First-principles data

LiMg(NH3)2(BH4)3 in P63/m, electrons; r2SCAN with spin–orbit coupling; Seebeck coefficient at 900 K (doping 1e+18 per cm³) -643 μV/K; Seebeck coefficient at 900 K (doping 1e+19 per cm³) -446 μV/K; Seebeck coefficient at 900 K (doping 1e+20 per cm³) -257 μV/K; Seebeck coefficient at 900 K (doping 1e+21 per cm³) -106 μV/K